With r2SCAN+rVV10, we obtain for indium antimonide-I (110) (InSb-terminated, with InSb beneath, from the bulk band edges) an ionization potential (IP) of 4.71 eV. Measurements on the (110) surface of InSb (F-43m) find an ionisation energy of 4.77 eV (single crystal, (110) face, 300 K, p-type, 5e14 cm-3, photoelectric emission).
With PBE0, we obtain for the vacancy–C complex (V_Si–C_Si) in alpha-quartz silica (remark: C_Si–v_Si(-4) may not be converged; C_Si–v_Si can rearrange into a lower defect; v_Si(-4) may not be converged) a binding energy of the complex (positive = bound) for C_Si⁰ + V_Si⁴⁻ -> (C_Si–V_Si)⁴⁻ of 0.92 eV.
With r2SCAN with HSE06 band edges, we obtain for H at an interstitial site in sodalite-type Mg₄P₆N₁₂S an ε(+/-) − Ev of 3.94 eV and an Ec − ε(+/-) of 2.41 eV.
With r2SCAN, we obtain for CrAg₂O₂ (011̄1) (space group #164) (O-terminated, with Ag beneath) a work function Φ of 4.52 eV.
Calculations on a neutral vacancy on the O sublattice in delta-tungsten trioxide (Wyckoff position 2i (0.28, 0.49, 0.99), O-rich limit) with r2SCAN yield a defect formation enthalpy ΔHf of 3.83 eV.
With r2SCAN+rVV10, we obtain for SnBeAg₂Se₄ (001) (space group #121) (terminated by half a plane of Ag, with 2 Se beneath) a surface energy σ of 0.52 J m-2.
Calculations on Li at an interstitial site in scandium(III) selenide (Sc₂Se₃) (space group #70) (in the growth regime where the defect forms most readily) with r2SCAN with HSE06 band edges yield a defect formation energy E^f for a mid-gap Fermi level of -0.72 eV.
With r2SCAN with HSE06 band edges, we obtain for an In-on-Ga antisite defect in ordered In₀.₇₅Ga₀.₂₅P (space group #215) (in the growth regime where the defect forms most readily) (remark: Its formation energy is below zero at every Fermi level, so either the crystal takes up this defect in bulk, or a competing phase that would limit it isn't listed) a formation energy at the VBM for charge state 0 of -0.14 eV.